Computed values

DD-RSH-CAM predicts that O on N's site in SrNH (space group Pnma) has a transition level above valence band (+1/-1) of 2.87 eV and a transition level below conduction band (+1/-1) of 1.24 eV.